First-principles data

Within r2SCAN, hcp manganese (remark: doubtful: it includes the strain energy of another functional's geometry) is found to have a total energy with respect to the P4132 structure of 17.92 meV/atom.